DFT results

At the GGA-PBE level, a free-standing 2D crystal of WTiTe$_4$ shows an electronic density of states near the Fermi level (within about 0.2 eV) of 0.668 states/eV per atom.
At the GGA-PBEsol level, a free-standing 2D crystal of Sn$_2$BiNbO$_6$ (both in-plane lattice constants changed by +0.8%) shows an energy difference ΔE with respect to the unstrained lattice of 1.111 meV per atom and a mean in-plane 2D stress (positive = tensile) of 0.956 N/m.
At the PET-MAD-S 1.6 (machine-learned potential) level, ThTiB$_4$ (No. 65) (in the unit cell of ThVB$_4$) shows a lowest zone-center optical phonon frequency (negative if imaginary) of 133.0 cm-1.
At the PET-OMat-S (machine-learned potential) level, IrCo$_2$ (No. 156) shows a V/N of 12 Å³ per atom.
At the PBE+D3(BJ) level, Al$_4$Te$_2$SeS (No. 156) (at a pressure of 2 GPa) shows a lowest zone-center optical phonon frequency (negative if imaginary) of 32.31 cm-1.
According to r²SCAN, Al$_2$ScInN$_4$ (No. 10) (uniaxial ε_[001] = +2.4%, ε$_⊥$ = 0) has an energy difference ΔE with respect to the unstrained lattice of 8.356 meV per atom and a uniaxial stress (tension positive) of 11.15 GPa.
At the MACE-MPA-0 (machine-learned potential) level, W2VN3 (Immm) (remark: not the ground state; without LO-TO splitting) shows an ω$_{max}$(Γ) of 617 cm-1.
At the EAM (force field) level, CoCu$_3$ (No. 166) shows a bulk modulus K of 134 GPa.
According to GGA-PBE, TaNbC$_2$ (No. 187) (-0.8% (0001) biaxial strain) (remark: without LO-TO splitting) has an ω$_{max}$(Γ) of 665 cm-1.
At the MACE-MPA-0 (machine-learned potential) level, FeCoB (No. 46) shows a V/N of 9 Å³ per atom.
According to LDA, FeCo$_2$Ni (No. 12) (ε_[010] = -1.5%, uniaxial) has a net magnetization of 1.6 μ_B/atom.
According to LDA, GeBi$_3$SbTe$_7$ (No. 156) has a calculated energy gap of 0.4 eV.
According to GGA-PBEsol, KNaBi$_2$Hf$_4$O$_{12}$ (No. 25) (+1% equibiaxial strain in (100), other strain components zero) has an avg. NN distance r$_{NN}$ of 2.111 Å, a minimum distance from O to its nearest neighbors of 2.017 Å and a longest O–neighbour distance in the first coordination sphere of 2.175 Å.
According to r²SCAN+rVV10, NbMnSi (No. 189) has an electronic density of states near the Fermi level (within about 0.2 eV) of 0.857 states/eV per atom, a spin polarization near E$_F$ of -35.51 % and a largest local magnetic moment (spin contribution) of 2.694 Bohr magnetons.
At the PET-OMat-S (machine-learned potential) level, Ba$_2$BiVO$_6$ (No. 87) (remark: without LO-TO splitting) shows an ω$_{max}$(Γ) of 708 cm-1.
According to HSE06@PBE, Ge$_5$SiN$_8$ (No. 82) (-3% (100) biaxial strain) has a calculated smallest direct gap of 3.893 eV.